Computed values

According to HSE06, In substituting for Hf complexed with an interstitial Li atom (In_Hf–Li_i) in baddeleyite-type HfO2 (charge +1, spin 1/2, about C1 symmetry, nucleus: In with 7 O at 2.11 to 2.46 Å and 1 Li at 2.36 Å, part of the defect, 4.44 Å from the atom with the most spin) (remark: the isotropic part lacks core polarization) has a principal ¹¹⁵In hyperfine value (smallest in size) of -124 MHz, a principal ¹¹⁵In hyperfine value (middle in size) of -142 MHz and a principal ¹¹⁵In hyperfine value (largest in size) of -144 MHz.

According to HSE06, Rh on In's site in bixbyite In2O3 (Ia-3) (charge +2, spin 1, on the In site with 6 O at a mean 2.18 Å, about Ci symmetry, nucleus: In with 6 O at 2.10 to 2.45 Å, 3.39 Å from the atom with the most spin, mean of 2 alike) (remark: the isotropic part lacks core polarization) has a principal ¹¹⁵In hyperfine value (smallest in size) of -4.25 MHz, a principal ¹¹⁵In hyperfine value (middle in size) of 4.64 MHz and a principal ¹¹⁵In hyperfine value (largest in size) of -6.02 MHz.

At the HSE06 level, Ga on P's site in zinc-blende InP (F-43m) (charge -1, spin 1/2, about C1 symmetry, nucleus: In with 3 P at 2.55 to 2.58 Å and 1 Ga at 2.68 Å, 2.68 Å from the atom with the most spin) (remark: the isotropic part lacks core polarization) shows a principal ¹¹⁵In hyperfine value (smallest in size) of 877 MHz, a principal ¹¹⁵In hyperfine value (middle in size) of 880 MHz and a principal ¹¹⁵In hyperfine value (largest in size) of 1195 MHz.